First-principles data

Calculations on a surface Hf atom (bonded to 4 O, and to Cl of the adsorbate; 0.9 Å below the adsorbate-free surface's top heavy atom) beside reacted SiMe3Cl (split into C3H9Si (on O) and Cl (on Hf)) on clean (001)-oriented monoclinic HfO2 surface (adsorbate coverage of 0.95 per nm²) with PBEsol ΔSCF on r2SCAN+rVV10 geometries (remark: its lab check passed, but had no case like this; the surface is metastable, as it has a lower form; its calibration, in a metal, may not carry over; other products may be lower; less sure for a transition metal in a compound) yield a Hf 4f7/2 BE (vs. E_vac of the adsorbate-free surface, one-point calibration to experiment) of 21.78 eV.